Formula  Symmetry  Case  Method  Remark  Néel temperature by the fit to orders in HSE06 [K]
W<sub>2</sub>O<sub>5</sub> (tungsten pentoxide)  Cmcm  transition: Néel  HSE06 fit to orders, Monte Carlo  -  65
BaTmFe<sub>2</sub>O<sub>5</sub>  Pmma  couplings: orders-hse06, transition: Néel, kelvin: 300  HSE06 fit to orders, Monte Carlo  classical, and 581 K with the quantum factor  404